Computed values

Q: What does transition-state theory on r2SCAN+rVV10 give for the reaction C4H12NSi* + NH3 → C4H14N2Si + H* at a full inhibitor layer of bis(dimethylamino)dimethylsilane (bound by SiMe2(NMe2)2 + H* → SiC4H12N* + C2H7N; 0.7 per nm²) on methylated amorphous SiO2 (a model of SiOCH), with 2.8 Si-CH3 and 1.4 OH per nm² (1.45 nm² cell, gas at 10 Pa) (remark: this method missed its lab check on layers' densities and losses; one patch of a glass that a learned potential made; the slab may have a lower form)?
A: The 250 °C desorption rate constant of the gaseous product, as log10(k/s⁻¹) is 10.7 and the log10 of the reaction probability per impingement at T = 250 °C is -16.4.

Task: estimate the transition-state theory on r2SCAN+rVV10 result for the reaction C6H5S* + H2 → PhSH + H* at a full inhibitor layer of benzenethiol (bound by PhSH + NH2* → C6H5S* + NH3; 3.4 per nm²) on a-Si3N4 surface bearing 4.3 NH2 groups and 4.3 NH groups per nm² (1.16 nm² cell, gas at 10 Pa) (remark: this method missed its lab check on layers' densities and losses; its edge-sharing tetrahedra may be unusually reactive; one patch of a glass that a learned potential made; the slab has a lower form).
Answer: 250 °C desorption rate constant of the gaseous product, as log10(k/s⁻¹) 10.6 and log10 of the reaction probability per impingement at T = 250 °C -23.2